First-principles data

We ran r²SCAN on the Heusler Pd2ZrAl(111) surface (Fm-3m, No. 225) and found that its E_vac − EF is 4.59 eV. We ran r²SCAN on BaMgF4 (Cmc21) and found that its K0 is 61 GPa. In the lab, BaMgF4 (Cmc21) shows a bulk modulus of 60.65 GPa (orthorhombic, 293 K, adiabatic, Hill average of single-crystal constants, ultrasonic pulse). We ran r²SCAN+U on Li2Fe3F8 (P-1, No. 2) and found that its magnetic moment is 0.31 μB/atom. When the Mn3CrSe6(11-23) surface (R-3, No. 148) is calculated with r²SCAN, the surface energy γ is 0.39 J m⁻².